Calculated properties

At the r²SCAN+D4 level, GeBrCl₄ [P1, triclinic] shows a formation energy of -0.91 eV per atom.